{"formula": "intermetallic Ba2SrCa", "sg": "P4mm, no. 99", "case": "cesium at the barium position (CsBa) (next to 8 Ba, 4 Ca and 2 Sr), substitution level 1/16", "xc": "PBEsol", "density of states within about 0.4 eV of the Fermi energy [states/eV per atom]": 1.397}
{"formula": "scandium manganese aluminum sulfide (ScMnAlS4)", "sg": "Imma, no. 74", "case": "neutral antisite scandium on the manganese sublattice (ScMn), 28-atom supercell", "xc": "r2SCAN+rVV10", "remark": "doubtful: the moment doesn't fit the electron count, so bands are partly filled on this k-mesh", "net μ_spin per cell [Bohr magnetons]": 4.845, "maximum site-projected spin moment [Bohr magnetons]": 4.419}
{"formula": "Si2Se", "sg": "Cmcm, no. 63", "case": "two-dimensional crystal, 2L", "xc": "r2SCAN+rVV10", "remark": "doubtful: the gap is so narrow that the bands may be crossed or inverted", "calculated E_g^dir [eV]": 0.131}
{"formula": "Co2CaSiGe", "sg": "I4mm, no. 107", "case": "neutral interstitial nitrogen atom (N_{i}), 25-site supercell, all Δμ = 0 relative to the elemental phases", "xc": "PBEsol", "defect formation enthalpy ΔH_f [eV]": 0.04}